DFT results

- ordered GaAs0.5Sb0.5 [P3m1, No. 156], (11-20) slab, 8.4 Å film: PBE+D3(BJ) (remark: doubtful: it includes the strain energy of another functional's geometry) surface energy 0.58 J m⁻²
- bcc Fe [Im-3m], (001) surface, 14.2 Å film: PBE surface energy 2.54 J m⁻² [experiment: Fe (Im-3m): mean surface energy = 2 J/m² (rounded value)]
- PdNiSi2 [P21/m, No. 11], (010) slab, 10.2 Å film: PBEsol surface energy 1.82 J m⁻²
- Hf5C2N3 [R-3m, No. 166], (100) slab, 11.1 Å film: PBEsol (remark: doubtful: it includes the strain energy of another functional's geometry) surface energy 3.85 J m⁻²
- Ca2NH [P-3m1, No. 164], (10-10) slab, 6.0 Å film: vdW-DF-C09 surface energy 0.72 J m⁻²
- GaSb [Pa-3], (001) surface, 7.5 Å film: PBE surface energy 0.31 J m⁻²
- GeSe2O6 [P21/c, No. 14], (010) slab, 7.0 Å film: LDA (remark: doubtful: it includes the strain energy of another functional's geometry) surface energy 0.92 J m⁻²
- InGa2As3 [Imm2, No. 44], (010) slab, 12.2 Å film: SevenNet-0+D3(BJ) (machine-learned potential) surface energy 0.72 J m⁻²
- PtAuIn4 [R-3m, No. 166], (11-20) slab, 4.6 Å film: PBE surface energy 0.62 J m⁻²
- SnGe2SeTe2 [Cm], (010) surface, 4.2 Å film: MACE-MPA-0 (machine-learned potential) surface energy 0.14 J m⁻²
- TiTaRuCo [P4mm], (110) surface, 6.4 Å film: PBEsol surface energy 2.36 J m⁻²
- ordered CdS0.5Se0.5 [P3m1, No. 156], (11-20) slab, 8.6 Å film: r²SCAN+D4 (remark: doubtful: it includes the strain energy of another functional's geometry) surface energy 0.43 J m⁻²
- Mg2ZnO3 [P-3m1, No. 164], (10-10) slab, 10.4 Å film: PBE+rVV10L (remark: doubtful: it includes the strain energy of another functional's geometry) surface energy 2.78 J m⁻²
- Ga [Cmce], (010) surface, 11.5 Å film: LDA (remark: doubtful: it includes the strain energy of another functional's geometry) surface energy 1.16 J m⁻² [experiment: Ga (Cmce): mean surface energy = 0.767 J/m² (283 to 293 K)]
- CuAl3 [Pm-3m], (111) surface, 4.5 Å film: PBEsol (remark: doubtful: it includes the strain energy of another functional's geometry) surface energy 1.00 J m⁻²
- D1a MoNi4, (110) slab, 8.1 Å film: vdW-DF2 surface energy 2.07 J m⁻²
- Cr2PAs [Pmn21], (100) surface, 7.8 Å film: PET-OMat-S (machine-learned potential) surface energy 1.65 J m⁻²
- MgGeO3 ilmenite, (10-11) slab, 8.2 Å film: RPBE surface energy 1.33 J m⁻²
- karrooite (MgTi2O5), (001) slab, 10.1 Å film: PBE surface energy 1.06 J m⁻²
- Zn3STe2 [P3m1], (11-20) surface, 4.1 Å film: PBEsol surface energy 0.24 J m⁻²
- LaSO [Cmce, No. 64], (110) slab, 10.7 Å film: MACE-MPA-0+D3(BJ) (machine-learned potential) surface energy 1.22 J m⁻²
- D019 Mg0.25Cd0.75, (0001) slab, 5.1 Å film: r2SCAN (remark: doubtful: it includes the strain energy of another functional's geometry) surface energy 0.56 J m⁻²
- InSb-I, (110) slab, 14.1 Å film: r2SCAN (remark: doubtful: it includes the strain energy of another functional's geometry) surface energy 0.44 J m⁻²
- Al2NP [P3m1, No. 156], (11-20) slab, 3.5 Å film: PET-OMAD-S (machine-learned potential) surface energy 0.50 J m⁻²